Q: What does r2SCAN+rVV10 give for an F atom (bonded to Zn of the surface) of reacted ClF3 (split into ClF2 (on O and Zn) and F (on Zn)) on hydroxyl-terminated wurtzite ZnO(0001) with bridging OH at a surface density of 5.6 nm⁻² (at a coverage of 0.92/nm²) (remark: the slab has an unscreened polarization field; other products may be lower)?
A: The r(F_ads–Zn_surf) is 2.05 Å and the height above the topmost non-hydrogen atom of the adsorbate-free surface is 0.0 Å.